DFT results

crystal, symmetry, system, functional, remark, result
Pt, "Fm-3m, #225", "(111)[11-2] shear loading, all other σ_ij = 0", r²SCAN, "a lower, probably false magnetic state was set aside; run without spin, though a magnetic state lies lower at the highest stress", "shortest Pt-Pt distance (among the unstrained crystal's neighbours, at the highest stress) 2.77 Å; longest Pt-Pt distance (among the unstrained crystal's neighbours, at the highest stress) 2.86 Å"
Pt6Si5, "P21/m, #11", -, rev-vdW-DF2, -, shortest Pt-Pt distance 2.749 Å; shortest Pt-Si distance 2.347 Å; shortest Si-Si distance 2.835 Å